Simulation summary

Crystal  Symmetry  Functional  Calculated band gap [eV]
Al2GeS  I-42d  HSE06+D3  1.69